Computed values

Calculations on A7 Sb with r2SCAN+rVV10 yield an ε1 at 633 nm of -8.1 and an imaginary permittivity ε″ at 633 nm of 47. Calculations on KNaAl2O(AsO4)2 (space group Pnma) with r2SCAN shifted to the HSE06 gap yield an index of refraction along a at a wavelength of 589 nm of 1.65, a refractive index for 589 nm light polarised parallel to the b-axis of 1.65 and a n (E ∥ c, λ = 589 nm) of 1.66. Calculations on Cs₂Rb₃InCl₆ (space group C2/m) with r2SCAN+rVV10 yield an electron effective mass m* of 0.87 m_0. With DFT-r2SCAN, we obtain for Ti₅Te (space group P6̄2m) a minimum Ti–Ti interatomic distance of 2.81 angstrom and a distance between the nearest titanium and tellurium atoms of 2.88 angstrom.